First-principles data

Calculations on SnGe₂C₃ [Cc, No. 9] (P1-type ordering) with revPBE (remark: doubtful: it includes the strain energy of another functional's geometry) yield a total energy with respect to the Imm2-ordered phase of -1.614 meV per atom.

Calculations on WNb3S8 [P-6m2] (-1% biaxial strain in the (0001) plane) with GFN1-xTB (tight binding) yield a cell volume per atom of 16.2 Å^3/atom.

With PBEsol, we obtain for LaYAl₂O₆ [R32, No. 155] (-3% biaxial strain in (101̄0), no Poisson relaxation) (remark: doubtful: the cells may differ in a second way, such as a distortion that only some of them made, so their differences needn't come from the stated change) a theoretical lowest direct band-gap energy E_dir of 3.993 eV.

Calculations on FeCoSn₂ [P6/mmm, No. 191] with MACE-MPA-0 (machine-learned potential) yield a stiffness matrix element C44 of 57.86 GPa.